DFT-PBE predicts that ZrMoS4 (space group P3m1) has a density of states within about 0.4 eV of the Fermi energy of 0.367 states/eV per atom. revPBE predicts that rhombohedral As2In5P2Sb (space group R3m) (remark: doubtful: it includes the strain energy of another functional's geometry) has an E_f of -0.16 eV/atom.